DFT results

compound; symmetry; case; method; remark; result
tetragonal GaCdAg6; #123; -; HISS; -; volume 18 Å³ per atom
trigonal Mo2HfSe8; #164; -; rVV10; -; lowest optical phonon at the zone centre (negative if imaginary) -33.79 cm⁻¹
rhombohedral SnS2; #166; under uniaxial strain of +2.4% in the [1-100] direction; LDA; -; volume 23 Å³ per atom
orthorhombic SiI3At; #31; pressurized to 4 GPa; HSE06+D3; -; "computed smallest direct gap 2.269 eV; hole mass (harmonic mean over directions) 0.656 m_e"
tetragonal HfLi4S4; #121; -; PBEsol; -; volume 21 Å³ per atom
tetragonal V2KS2O; #123; +0.8% (001) biaxial strain; HSE06; -; "density of states within about 0.4 eV of the Fermi level 0.151 states/eV per atom; largest spin moment on one atom 1.854 μB; energy relative to the unstrained cell 1.820 meV/atom; mean in-plane stress, positive in tension 1.952 GPa"
Nb3TaTi4; P4/mmm; -; WC; -; density of states within about 0.2 eV of the Fermi level 1.974 states/eV per atom
rhombohedral Sc3La5Sb8; #166; -; PET-OMAD-S+D3(BJ) (machine-learned potential); without LO-TO splitting; highest zone-center phonon frequency 190 cm⁻¹
CrAl; Fd-3m; -; WC; -; largest spin moment on one atom 1.277 μB
orthorhombic Ta4Hf; #69; with the lattice vectors of TiTa4; PBEsol; -; computed band gap 0.0 eV
monoclinic Ga6PAs5; #8; biaxially strained by -3% in the (010) plane, cell otherwise fixed; GFN1-xTB (tight binding); -; "energy relative to the unstrained cell 18.88 meV/atom; mean in-plane stress, positive in tension -4.678 GPa"
cubic SrBaNaO6At; #216; -; r²SCAN; -; mean electron effective mass 0.47 electron masses